amorphous InGaZnO4, O atom (bonded to 3 In and 1 Zn; 2.52 Å from the defect) at interstitial H (charge -1; as H on metal; nearest metals In at 1.8 Å, In at 2.0 Å, Ga at 2.7 Å, Zn at 2.7 Å and Zn at 3.0 Å)
functional: LAK on r2SCAN geometries
remark: such values missed their lab check; a learned potential made the glass; usually not the lowest form at this charge; includes a lasting rearrangement of the glass
¹⁷O quadrupole coupling C_Q (eQV_zz/h): -2.35 MHz